First-principles data

We ran PBEsol on HSE06 geometries on a pair made of Y incorporated on the Hf sublattice and Zr incorporated on the Hf sublattice in monoclinic HfO₂ (charge 0, spin 1/2, about C1 symmetry, nucleus: Hf with 7 O at 2.04 to 2.21 Å, 2.14 Å from the atom with the most spin) (remark: the isotropic part lacks core polarization) and found that its A_iso(¹⁷⁷Hf) is -12.2 MHz and its axial part (A∥ − A_iso)/2 of the ¹⁷⁷Hf hyperfine tensor is -0.40 MHz. We ran DD-PBE0 on HSE06 geometries on a pair made of Y incorporated on the Zr sublattice and the H interstitial in HfZrO₄ (#7) (polar orthorhombic phase, Hf and Zr in alternate (001) planes, charge +1, spin 1/2, about C1 symmetry, nucleus: Hf with 7 O at 2.09 to 2.26 Å, 2.1 Å from the atom with the most spin) (remark: a lower, rearranged state exists; the isotropic part lacks core polarization) and found that its A_iso(¹⁷⁷Hf) is -17.0 MHz and its axial part (A∥ − A_iso)/2 of the ¹⁷⁷Hf hyperfine tensor is -0.51 MHz.